Calculated properties

rhombohedral MgPdO₃ in #161, (112̄0) facet / r²SCAN+rVV10 / surface energy σ: 2.11 J/m^2
tetragonal MgGe₃P₂ in #119, (101) facet / r²SCAN / surface energy σ: 0.91 J/m^2
hexagonal ScMo₃O₇(OH) in #186, (101̄2) facet / r²SCAN+U (remark: may be polar) / surface energy σ: 1.50 J/m^2
braggite (PdPt₃S₄), (352) facet / r²SCAN / surface energy σ: 1.05 J/m^2
tetragonal LiCaO in #131, (101) facet / r²SCAN (remark: perhaps lowered by a distortion) / surface energy σ: 0.33 J/m^2
SrV2O6 in Pnma, (011) surface / r²SCAN / surface energy σ: 0.63 J/m^2
monoclinic Pt₃Si₂ in #11, (101̄) facet / r²SCAN / surface energy σ: 1.21 J/m^2
hexagonal Ti₅In₃ in #193, (0001) facet / r²SCAN / surface energy σ: 1.40 J/m^2
α-magnesium hydride, (110) facet / r²SCAN / surface energy σ: 0.57 J/m^2
Hf2Zr2Os2PdPtSb4 in R3m, (10-14) surface / r²SCAN (remark: may be polar) / surface energy σ: 1.68 J/m^2
hexagonal LiBeSb in #186, (101̄0) facet / r²SCAN+rVV10 / surface energy σ: 0.94 J/m^2
triclinic LiAlGe₆ in #2, (031) facet / r²SCAN+rVV10 / surface energy σ: 1.11 J/m^2
monoclinic thionyl fluoride in #14, (001) facet / r²SCAN+rVV10 / surface energy σ: 0.10 J/m^2
beta-diplatinum silicide, (101̄1) facet / r²SCAN / surface energy σ: 1.58 J/m^2
AuCu3-type ScGa₃, (111) facet / r²SCAN / surface energy σ: 0.84 J/m^2
monoclinic NaZnSnSb in #4, (101) facet / r²SCAN / surface energy σ: 0.43 J/m^2
trigonal K₂H in #164, (011̄1) facet / r²SCAN / surface energy σ: 0.11 J/m^2
tetragonal Ta₂W₃Ge₂Si₈ in #139, (001) facet / r²SCAN+rVV10 / surface energy σ: 2.09 J/m^2
monoclinic Tl₅SrTiNbSe₈ in #4, (100) facet / r²SCAN+rVV10 / surface energy σ: 0.22 J/m^2
Cu3CoAl2O6 in C2/m, (13-1) surface, no spin / r²SCAN / surface energy σ: 1.18 J/m^2
trigonal Tl₂Sb₃AsO₁₂ in #149, (0001) facet / r²SCAN+rVV10 (remark: perhaps lowered by a distortion) / surface energy σ: 0.25 J/m^2
monoclinic Hf₂TiNb₃O₉N₃ in #4, (001) facet / r²SCAN / surface energy σ: 1.05 J/m^2
Sr4Ga10Sn13 in I-43m, (111) surface / r²SCAN / surface energy σ: 0.58 J/m^2
trigonal Au₃BS₃ in #164, (101̄0) facet / r²SCAN+rVV10 / surface energy σ: 0.21 J/m^2
monoclinic Cr₃MnB₈ in #6, (100) facet / r²SCAN / surface energy σ: 2.52 J/m^2
Zn3Sn2P4Te in F222, (011) surface / r²SCAN+rVV10 / surface energy σ: 0.85 J/m^2
orthorhombic CuInHfS₃ in #63, (010) facet / r²SCAN / surface energy σ: 0.13 J/m^2
rhombohedral Al₃Sb₄ in #160, (0001) facet / r²SCAN+rVV10 (remark: may be polar) / surface energy σ: 0.43 J/m^2
rhombohedral ZnIn₂₂SnO₃₂ in #160, (101̄1) facet / r²SCAN+rVV10 / surface energy σ: 0.75 J/m^2
orthorhombic Sr₂AgHgCdV₃O₁₂ in #73, (001) facet / r²SCAN (remark: may be polar) / surface energy σ: 0.75 J/m^2
trigonal NaTi₃W₂Fe₂Co₃As₆ in #156, (0001) facet, spin-unpolarized / r²SCAN (remark: may be polar) / surface energy σ: 0.72 J/m^2
cubic Zr₃Zn₂AlN in #227, (110) facet / r²SCAN / surface energy σ: 1.91 J/m^2